Calculated properties

According to HSE, gallium substituting for aluminum near the interface of amorphous Al<sub>2</sub>O<sub>3</sub> on amorphous InGaZn<sub>4</sub>O<sub>7</sub> (5.1 Å into the amorphous Al2O3 from interface 2, at a site bonded to 5 O) (remark: one site in one model; shallow levels aren't counted) has an only stable charge state within the gap of amorphous InGaZn<sub>4</sub>O<sub>7</sub> of 0.00 e.
At the r²SCAN level, interstitial C near the interface of amorphous HfO2 on amorphous InGaZn4O7 (4.3 Å into the amorphous HfO2 from interface 1, bonded to 3 O at charge +4, bonded to 1 Hf + 2 O at charge +2) (remark: one site in one model; shallow levels aren't counted; includes a wider rearrangement of the stack) shows an only stable charge state within the gap of amorphous InGaZn<sub>4</sub>O<sub>7</sub> of 4 e.